DFT results

A 2D slab of YHBrI (P63mc, #186) (4-layer slab) was studied in DFT (LDA) (remark: doubtful), where its conduction band minimum below the vacuum level equals 2.94 eV.